First-principles data

- Hf2TaS4Se2 (#8): DFT-LDA density of states N(E) averaged over approximately E_F ± 0.4 eV 0.506 states/eV per atom
- ZrHf3C2N2 (#12): r²SCAN unit-cell parameter a 10.79 Å, lattice constant b 3.255 Å, c lattice constant 5.638 Å, calculated density 11.56 g/cc, average nearest-neighbor distance 2.277 Å, conventional unit-cell parameter β 100.1 degrees
- RhRu5Ta2 (#38): HSEsol theoretical bandgap 0.0 eV
- Sn3Y2La3 (#193), neutral La on the Y site, 32-atom supercell: r²SCAN density of states N(E) averaged over approximately E_F ± 0.4 eV 0.859 states/eV per atom
- Pt7Ag5 (P2/m): HSE12s density of states N(E) averaged over approximately E_F ± 0.4 eV 0.560 states/eV per atom
- SrSeO4 (#63): r²SCAN+D3(BJ)-ATM theoretical smallest valence-to-conduction band gap at the same k-point 5.060 eV
- MnP-type PtSi, Si-site Cd, 1 in every 16 substituted: r²SCAN ΔE_sub 0.2 eV
- PtRh2ScB (#10), Pt-site Ag, 1 in every 6 substituted: r²SCAN ΔE_sub 2.2 eV
- FeNbGe (010) surface (#62), film thickness 9.5 Å: GGA-PBEsol density of states N(E) averaged over approximately E_F ± 0.2 eV 0.843 states/eV per atom, electron spin polarization in an energy window around E_F -6.35 %, max. atomic spin moment m_s 2.257 Bohr magnetons
- BiRhMg2O6 (#146), Rh-site Co, 1 in every 4 substituted: r²SCAN ΔE_sub -0.3 eV
- In4Au5AgSb4 (#2): SevenNet-l3i5 (machine-learned potential) (remark: doubtful: a label or description may not fit the structure that was computed) ΔH_mix relative to Au3In2Sb2 (C2/m) and Ag3In2Sb2 (C2/m) 1.019 meV/atom
- AlGa7Ge4O20 (P2): r²SCAN ΔE_f -2.1 eV per atom
- 2H-VSe2, neutral interstitial O atom, 24-atom supercell: DFT-LDA (remark: doubtful: the moment doesn't fit the electron count, so bands are partly filled on this k-mesh) total magnetization of the cell 5.36 Bohr magnetons, max. atomic spin moment m_s 1.111 Bohr magnetons
- ordered HfS0.25Se1.75 (#156), neutral Se vacancy (site 4 of 7), 36 atoms per supercell, pure elements as reference: DFT-LDA (remark: doubtful: it includes the strain energy of another functional's geometry) defect formation enthalpy ΔH_f 3.4 eV
- ordered Ga0.5Al0.5N (010) surface (#8), film thickness 4.7 Å: HSE06@PBE electron affinity (EA) 3.4 eV
- SnHf2S5Se, neutral Hf vacancy (next to 6 S) in a sheet, 27-atom supercell: MS-B86bl (remark: doubtful) electron affinity (EA) 4.9 eV
- AlBAs2 (100) surface (#115), film thickness 9.1 Å: HSE theoretical bandgap 0.6 eV
- rock-salt PbSe (Fm-3m), V substituting for Pb, 1 in 16: r²SCAN total magnetization of the cell 3 Bohr magnetons, max. atomic spin moment m_s 2.732 Bohr magnetons
- Ga2Al2NPAs2 (#5): r²SCAN0 volume 18 Å3/atom
- SnPt2Ca2 (#71): r²SCAN unit-cell parameter a 4.450 Å, lattice constant b 5.738 Å, c lattice constant 8.845 Å, calculated density 8.661 g/cc, average nearest-neighbor distance 2.842 Å, minimum atomic pair distance r_min 2.686 Å
- Ga4N3As (#6), neutral N vacancy (site 3 of 3), 32 atoms per supercell, pure elements as reference: vdW-DF3-opt1 (remark: doubtful: it includes the strain energy of another functional's geometry) defect formation enthalpy ΔH_f 1.8 eV
- AlZr2Sc (#123): SevenNet-0 (machine-learned potential) (remark: doubtful: it relaxed to a cell whose proportions differ from the given one's by over 8%) polycrystalline shear modulus in the Voigt-Reuss-Hill approximation 15.84 GPa, modulus of elasticity (Hill average) 44.91 GPa, elastic constant C11 111.8 GPa, elastic constant C12 85.08 GPa, elastic constant C13 80.90 GPa, elastic constant C33 103.5 GPa
- Ni2Zr2GeSb (#122): SevenNet-l3i5 (machine-learned potential) elastic constant C44 30.68 GPa, Voigt-Reuss-Hill Poisson ratio ν_VRH 0.372, polycrystalline P-wave velocity 5.051 km s⁻¹, transverse sound velocity v_t of the polycrystalline aggregate 2.282 km s⁻¹, Θ_D (elastic) 289.4 K
- Pt2YMg (110) surface (#225), film thickness 4.7 Å: r²SCAN γ_surf 1.0 J/m2